| Crystal | System | Method | Remark | Result |
|---|---|---|---|---|
| polar orthorhombic (Pca21) ZrO₂ with N on 3.12% of the anion sites and compensating vacancies on 1.56% of the O sites | film orientation: (111), biaxial strain: 0%, cell: Zr₃₂O₆₁N₂, single domain, long axis: 1, polarization direction (fluorite reference): 3 | GGA-PBEsol | not checked against measurements | elastic modulus C44 77 GPa; elastic modulus C55 79 GPa; elastic modulus C66 110 GPa |
| clean Si(001)-(2×1) surface | reaction SiH3Cl(g) → SiH2Cl* + H* (dissociative adsorption) at facing atoms of two dimer rows (bare Si and bare Si), lateral cell size 2.36 nm² | HSE06-D3(BJ)//r2SCAN+rVV10 | r2SCAN+rVV10 missed its lab check on barriers | activation energy from the adsorbed state 0.05 eV; ΔE_TS (vs. separated reactants) -0.56 eV; largest energy rise from any state to any later state along the reaction coordinate 0.05 eV |
| PF₃⁻ formation from gaseous Mo(PF₃)₅ by electron-induced ion-pair dissociation, leaving Mo(PF₃)₄⁺ | - | PBE0-D3(BJ)//ωB97X-D3(BJ) | not checked against measurements | thermochemical threshold E_th(0 K) 10.14 eV |
| reaction Ru(cymene)(chd)* + O* → Ru(cyclo[CH2CHCHCHCHCH])(cymene)* + OH* on Ru(10-11) | chd: 1,3-cyclohexadiene, cymene: p-cymene | RPBE//rev-vdW-DF2 | this method puts whole depositions too far uphill | ΔE_rxn (species adsorbed separately) -1.55 eV |